DFT results

Compound & Case & Functional & Remark & Fermi contact term for ¹¹⁵In [MHz] & Principal value of A(¹¹⁵In) with the smallest magnitude [MHz] & ¹¹⁵In hyperfine interaction along the principal axis of second-strongest coupling [MHz] & ¹¹⁵In A-tensor principal value (largest by absolute value) [MHz] \\
\hline
amorphous In-Zn oxide (In:Zn = 1:2) & In atom (neighbours O at 2.08, 2.09, 2.22 and 2.27 Å; nearest metal Zn at 2.97 Å; 1.92 Å from the defect) with the most spin in its sphere at an O vacancy with one H 3.9 Å away (charge 0; as H on metal; the missing O was bonded to 1 In and 3 Zn; the metals nearest to the vacant site are In at 1.9 Å, Zn at 1.9 Å, In at 2.4 Å, In at 2.6 Å and Zn at 3.2 Å) & DFT-r2SCAN & not checked against measurements; a learned potential made the glass; it may ionize in a larger cell; this method's Ga and In couplings were 30 to 70% too small in two measured radicals; the isotropic part lacks core polarization; this form is never the stable one in HSE06 & 1791 & 1741 & 1747 & 1884 \\
amorphous In-Ga-Zn oxide (In:Ga:Zn = 1:1:2) & In atom (neighbours O at 2.09, 2.16, 2.16, 2.31 and 2.57 Å; nearest metal Ga at 3.18 Å; 2.05 Å from the defect) with the most spin in its sphere at an O vacancy with one H 3.6 Å away (charge 0; as H on metal; the missing O was bonded to 1 In, 1 Ga and 2 Zn; the metals nearest to the vacant site are In at 2.0 Å, In at 2.0 Å, Zn at 2.1 Å, Ga at 2.6 Å and Zn at 3.3 Å) & DFT-r2SCAN & not checked against measurements; a learned potential made the glass; it may ionize in a larger cell; this method's Ga and In couplings were 30 to 70% too small in two measured radicals; the isotropic part lacks core polarization; this form is never the stable one in HSE06 & 1971 & 1923 & 1928 & 2063 \\
a-In–Ga–Zn–O with cation ratio In:Ga:Zn = 2:3:1 & In atom (neighbours O at 2.12, 2.15, 2.17, 2.21 and 2.38 Å; H at 2.08 Å; nearest metal Ga at 2.92 Å; 2.08 Å from the defect) at an O vacancy with one H 3.3 Å away (charge 0; as H on metal; the missing O was bonded to 2 In, 1 Ga and 1 Zn; the metals nearest to the vacant site are In at 1.9 Å, In at 2.0 Å, In at 2.6 Å, In at 2.8 Å and Ga at 3.4 Å) & LAK on r2SCAN geometries & not checked against measurements; a learned potential made the glass; the isotropic part lacks core polarization; this form is never the stable one in HSE06 & 27.5 & 26.7 & 26.9 & 28.9 \\
a-In–Ga–Zn–O with cation ratio In:Ga:Zn = 1:4:1 & In atom (neighbours O at 2.11, 2.13, 2.16, 2.23, 2.24 and 2.27 Å; nearest metal Ga at 3.03 Å; 5.25 Å from the defect) at an O vacancy (charge +1; the missing O was bonded to 2 Ga and 1 Zn; nearest metals Ga at 1.7 Å, Ga at 2.5 Å, Zn at 2.6 Å, Ga at 2.9 Å and Ga at 3.5 Å) & HSE06 on r2SCAN geometries & not checked against measurements; a learned potential made the glass; it may ionize in a larger cell; this method's Ga and In couplings were 30 to 70% too small in two measured radicals; the isotropic part lacks core polarization; this form is never the stable one in HSE06 & 93.0 & 92.0 & 92.0 & 97.0 \\
amorphous-phase InGaZnO₄ & In atom (neighbours O at 2.08, 2.12, 2.23, 2.33 and 2.35 Å; nearest metal Ga at 2.83 Å; 3.31 Å from the defect) with the most spin in its sphere at an O vacancy holding one H (charge 0; as H on metal; the missing O was bonded to 1 In, 2 Ga and 1 Zn; nearest metals Ga at 1.8 Å, Zn at 2.1 Å, In at 2.3 Å, Ga at 2.4 Å and In at 3.3 Å) & HSE06 on r2SCAN geometries & not checked against measurements; a learned potential made the glass; it may ionize in a larger cell; this method's Ga and In couplings were 30 to 70% too small in two measured radicals; the isotropic part lacks core polarization; this form is never the stable one in HSE06 & 3667 & 3599 & 3602 & 3798 \\
amorphous In-Ga-Zn oxide (In:Ga:Zn = 5:1:6) & In atom (neighbours O at 2.04, 2.08, 2.14, 2.20 and 2.27 Å; nearest metal Zn at 3.19 Å; 5.29 Å from the defect) at an O vacancy (charge +1; the missing O was bonded to 2 In and 2 Zn; nearest metals Zn at 2.1 Å, In at 2.1 Å, Zn at 2.2 Å, In at 2.3 Å and Ga at 3.7 Å) & DFT-r2SCAN & not checked against measurements; a learned potential made the glass; the structure isn't a minimum in HSE06; it may ionize in a larger cell; this method's Ga and In couplings were 30 to 70% too small in two measured radicals; the isotropic part lacks core polarization; this form is never the stable one in HSE06 & 99.0 & 97.0 & 98.0 & 102 \\
amorphous In-Ga-Zn oxide (In:Ga:Zn = 3:1:1) & In atom (neighbours O at 2.09, 2.09, 2.10, 2.16 and 2.21 Å; nearest metal Zn at 3.09 Å; 4.26 Å from the defect) at an O vacancy with one H 3.0 Å away (charge 0; as H on metal; the missing O was bonded to 2 In, 1 Ga and 1 Zn; the metals nearest to the vacant site are In at 2.0 Å, In at 2.1 Å, In at 2.5 Å, Zn at 2.6 Å and Ga at 3.2 Å) & LAK on r2SCAN geometries & not checked against measurements; a learned potential made the glass; the isotropic part lacks core polarization; this form is never the stable one in HSE06 & 33.8 & 32.1 & 32.5 & 36.8 \\